First-principles data

Formula, Symmetry, Case, Functional, Remark, Result
zinc-blende GaAs, F-43m, "W on Ga's site, net spin 2 μB at charge +1 and 1 μB at charge 0", HISS, the spin is unsure; such values missed their lab check, vertical emission energy if radiative (electron capture at charge +1) 0.57 eV; vertical photoionization energy (electron release from charge 0) 0.72 eV; vertical emission energy if radiative (hole capture at charge 0) 1.00 eV; vertical photoionization energy (hole release from charge +1) 1.15 eV
wurtzite gallium nitride, -, "V_N-O_N pair, net spin 1 μB at charge +1 and 0 μB at charge 0", HISS, such values missed their lab check, vertical emission energy if radiative (electron capture at charge +1) 0.20 eV; vertical photoionization energy (electron release from charge 0) 1.91 eV; vertical emission energy if radiative (hole capture at charge 0) 2.15 eV; vertical photoionization energy (hole release from charge +1) 3.86 eV
HZO, Pc, "V_O-La_Zr pair, on the O site with 1 Hf + 2 Zr neighbours at a mean 2.11 Å, net spin 0 μB at charge -1 and 1 μB at charge -2", DD-r2SCAN, one charge is never the lowest (negative U); the host also self-traps holes; such values missed their lab check, vertical emission energy if radiative (hole capture at charge -2) 4.74 eV
α-Al2O3, R-3c, "F on O's site next to a vacancy of O, net spin 0 μB at charge +1 and 1 μB at charge 0, in a metastable form at charge +1", DD-r2SCAN, such values missed their lab check, vertical emission energy if radiative (electron capture at charge +1) 0.50 eV; vertical photoionization energy (electron release from charge 0) 4.16 eV; vertical emission energy if radiative (hole capture at charge 0) 5.99 eV; vertical photoionization energy (hole release from charge +1) 9.64 eV
4H-silicon carbide, -, "F_i-V_Si pair, on the hexagonal site of Si, net spin 1 μB at charge 0 and 2 μB at charge -1", HSE06, the spin is unsure; may be a broken-symmetry spin state; such energies were too low in their lab check, vertical emission energy if radiative (electron capture at charge 0) 1.01 eV; vertical photoionization energy (electron release from charge -1) 1.61 eV; vertical emission energy if radiative (hole capture at charge -1) 1.53 eV; vertical photoionization energy (hole release from charge 0) 2.13 eV
diamond-cubic Ge, Fd-3m, "In on Ge's site next to a vacancy of Ge, net spin 1 μB at charge -2 and 0 μB at charge -3", HISS, it has rearranged away from the named sites; such values missed their lab check, vertical emission energy if radiative (electron capture at charge -2) 0.32 eV; vertical photoionization energy (electron release from charge -3) 0.38 eV; vertical emission energy if radiative (hole capture at charge -3) 0.68 eV; vertical photoionization energy (hole release from charge -2) 0.74 eV
zinc-blende gallium phosphide, F-43m, "point defect Mn_Ga, net spin 4 μB at charge 0 and 5 μB at charge -1", HISS, such values missed their lab check, vertical emission energy if radiative (electron capture at charge 0) 2.16 eV; vertical photoionization energy (hole release from charge 0) 0.38 eV
cubic Y2O3, Ia-3, "Bi on Y's site, on the Y site with 6 O neighbours at a mean 2.28 Å, net spin 1 μB at charge -3 and 0 μB at charge -4", DD-r2SCAN, one charge is never the lowest (negative U); it has rearranged away from the named sites; the same atoms are lower as another defect; the host also self-traps holes; such values missed their lab check, vertical emission energy if radiative (hole capture at charge -4) 4.90 eV
low quartz (silica), -, "H_i-Zr_Si pair, net spin 1 μB at charge 0 and 0 μB at charge -1, in a metastable form at charge 0", HISS, one charge is never the lowest (negative U); such values missed their lab check, vertical emission energy if radiative (electron capture at charge 0) 0.95 eV; vertical photoionization energy (electron release from charge -1) 6.61 eV; vertical emission energy if radiative (hole capture at charge -1) 2.36 eV; vertical photoionization energy (hole release from charge 0) 8.02 eV
ZrSiO4, I41/amd, "vacancy of Si, net spin 1 μB at charge -3 and 0 μB at charge -4", HSE06, one charge is never the lowest (negative U); such energies were too low in their lab check, vertical emission energy if radiative (electron capture at charge -3) 1.98 eV; vertical photoionization energy (electron release from charge -4) 5.17 eV; vertical emission energy if radiative (hole capture at charge -4) 1.29 eV; vertical photoionization energy (hole release from charge -3) 4.48 eV
tetragonal SrTiO3, I4/mcm, "Ni on Ti's site, net spin 0 μB at charge 0 and 1 μB at charge -1", HISS, one charge is never the lowest (negative U); depends on the cell's size; may include a distortion of the host itself; such values missed their lab check, vertical emission energy if radiative (electron capture at charge 0) 1.63 eV; vertical photoionization energy (hole release from charge 0) 2.43 eV
wurtzite AlN, P63mc, "Ge on Al's site next to a vacancy of N, net spin 0 μB at charge +2 and 1 μB at charge +1", DD-r2SCAN, such values missed their lab check, vertical emission energy if radiative (electron capture at charge +2) 2.04 eV; vertical photoionization energy (electron release from charge +1) 4.13 eV; vertical emission energy if radiative (hole capture at charge +1) 2.52 eV; vertical photoionization energy (hole release from charge +2) 4.61 eV